Q: What does r2SCAN meta-GGA give for Y5ON4 (space group I4/m, #87)?
A: The bulk modulus K is 169 GPa.